- CdIr2O6 (P-31m), face: (0 0 1): r2SCAN, with faces that a learned potential relaxed and DFT didn't formation energy of a 5 nm nanoparticle from MLIP-relaxed slabs (no DFT relaxation) -0.781 eV/atom
- orthorhombic barium orthosilicate (Pnma): r2SCAN, with faces that a learned potential relaxed and DFT didn't formation energy of a 5 nm nanoparticle from MLIP-relaxed slabs (no DFT relaxation) -3.149 eV/atom
- ScIrAl (Pnma), face: (1 0 1): r2SCAN, with faces that a learned potential relaxed and DFT didn't formation energy of a 5 nm nanoparticle from MLIP-relaxed slabs (no DFT relaxation) -0.784 eV/atom
- Ca2Cu2Sn3 (Cmcm), face: (0 1 1): r2SCAN+rVV10, with faces that a learned potential relaxed and DFT didn't formation energy of a 5 nm nanoparticle from MLIP-relaxed slabs (no DFT relaxation) -0.281 eV/atom
- YZr3N (Pmn21): r2SCAN, with faces that a learned potential relaxed and DFT didn't formation energy of a 5 nm nanoparticle from MLIP-relaxed slabs (no DFT relaxation) -0.457 eV/atom
- nickel tungstate (NiWO4) (P2/c): r2SCAN+U, with faces that a learned potential relaxed and DFT didn't formation energy of a 5 nm nanoparticle from MLIP-relaxed slabs (no DFT relaxation) -1.848 eV/atom
- magnesium metaborate (MgB2O4) (Pbcn): r2SCAN, with faces that a learned potential relaxed and DFT didn't formation energy of a 5 nm nanoparticle from MLIP-relaxed slabs (no DFT relaxation) -2.632 eV/atom
- LiNbO3-type ZnSnO3 (R3c), face: (0 1 2): r2SCAN, with faces that a learned potential relaxed and DFT didn't formation energy of a 5 nm nanoparticle from MLIP-relaxed slabs (no DFT relaxation) -1.585 eV/atom
- K2MgZnF6 (P4/mmm): r2SCAN, with faces that a learned potential relaxed and DFT didn't formation energy of a 5 nm nanoparticle from MLIP-relaxed slabs (no DFT relaxation) -3.135 eV/atom
- Na2Ti2Sb2O (I4/mmm): r2SCAN, with faces that a learned potential relaxed and DFT didn't formation energy of a 5 nm nanoparticle from MLIP-relaxed slabs (no DFT relaxation) -1.147 eV/atom
- Zr3GeO8 (I-42m), face: (0 0 1): r2SCAN, with faces that a learned potential relaxed and DFT didn't formation energy of a 5 nm nanoparticle from MLIP-relaxed slabs (no DFT relaxation) -3.117 eV/atom
- triclinic copper metavanadate: r2SCAN+U+rVV10, with faces that a learned potential relaxed and DFT didn't formation energy of a 5 nm nanoparticle from MLIP-relaxed slabs (no DFT relaxation) -1.915 eV/atom